spinel Cu2GeO4
functional: PBEsol+U
electronic permittivity: 5.50
ionic permittivity: 5.60
refractive index: 2.34
birefringence: 0.415
reflectance below the gap: 0.162
electronic polarisability: 10.6 Å³ per formula unit

Be4Te3Se (P-4m2)
functional: DFT-r2SCAN
electronic permittivity: 6.60
ionic permittivity: 1.59
refractive index: 2.57
birefringence: 0.001
reflectance below the gap: 0.193
electronic polarisability: 26.4 Å³ per formula unit

La4Ti3O12 (R-3)
functional: DFT-r2SCAN
electronic permittivity: 5.50
ionic permittivity: 53.1
refractive index: 2.35
birefringence: 0.151
reflectance below the gap: 0.162
electronic polarisability: 33.5 Å³ per formula unit

MgZn3S4 (P-43m)
functional: DFT-HSE06
electronic permittivity: 4.76
refractive index: 2.18
birefringence: 0.000
reflectance below the gap: 0.138
electronic polarisability: 21.6 Å³ per formula unit

Rb2LiPO4 (Cmc2_1)
functional: DFT-r2SCAN
electronic permittivity: 2.44
ionic permittivity: 4.40
refractive index: 1.56
birefringence: 0.002
reflectance below the gap: 0.048
electronic polarisability: 9.66 Å³ per formula unit

RbY(SeO3)Cl2 (P-1)
functional: DFT-r2SCAN
electronic permittivity: 2.65
ionic permittivity: 4.47
refractive index: 1.63
birefringence: 0.091
reflectance below the gap: 0.057
electronic polarisability: 16.4 Å³ per formula unit

KGaCr2O8 (C2/m)
functional: DFT-HSE06
electronic permittivity: 3.15
refractive index: 1.78
birefringence: 0.129
reflectance below the gap: 0.078
electronic polarisability: 17.7 Å³ per formula unit

Na2Cu5Si4O14 (P-1)
functional: DFT-HSE06
electronic permittivity: 2.99
refractive index: 1.73
birefringence: 0.164
reflectance below the gap: 0.071
electronic polarisability: 28.5 Å³ per formula unit